Task: estimate the ωB97X-D3(BJ) result for gaseous NbFCl4⁻ (doublet, anion of: tetrachlorofluoroniobium).
Answer: Nb-F distance 1.855 Å, shortest Nb-Cl distance (center to ligand) 2.330 Å, longest Nb-Cl distance (center to ligand) 2.411 Å, smallest Cl-Nb-Cl angle 90 degrees, largest Cl-Nb-Cl angle 178 degrees and smallest Cl-Nb-F angle 89 degrees

Task: estimate the r2SCAN+rVV10 result for wurtzite GaN doped with 33.3% Sb on the cation sites (single-domain, fully relaxed Ga32Sb16N48 supercell, one special quasi-random structure) (remark: not checked against measurements).
Answer: piezoelectric constant e31 -0.64 C/m², piezoelectric constant e15 -0.05 C/m² and piezoelectric constant e31,f of a clamped film 0.25 C/m²

Q: What does HSE06 give for a N-for-O substitution in baddeleyite (zirconia) (charge +2, spin 1/2, on the O site with 3 Zr at a mean 2.09 Å, about C1 symmetry, nucleus: Zr with 6 O at 2.06 to 2.27 Å and 1 N at 2.26 Å, 2.26 Å from the atom with the most spin)?
A: The quadrupole coupling eQVzz/h of ⁹¹Zr is 21.1 MHz, the field-gradient asymmetry η is 0.49, the net spin on the atom (in its Voronoi cell) is -0.005 electrons, the net s spin on the atom (in its PAW sphere) is -0.002 electrons and the net d spin on the atom (in its PAW sphere) is -0.005 electrons.

Q: What does HSE06 give for V_O + H near the interface of a-Al2O3 on a-InGaZnO4 (in the amorphous Al2O3, 2.0 Å away from interface 2) (remark: one site in one model; a lower structure may be missing; the passivant doesn't stay bonded at the defect; a nearby site is lower; a lower state of another sort isn't counted; includes a wider rearrangement of the stack; not checked against measurements)?
A: The binding energy (positive if bound) relative to interstitial H 5.2 Å into the amorphous Al2O3 (Fermi level at the VBM of amorphous InGaZnO4) is 0.05 eV, the binding energy (positive if bound) relative to interstitial H 5.2 Å into the amorphous Al2O3 (Fermi level at mid-gap of amorphous InGaZnO4) is 0.05 eV and the binding energy (positive if bound) relative to interstitial H 5.2 Å into the amorphous Al2O3 (Fermi level at the CBM of amorphous InGaZnO4) is 0.05 eV.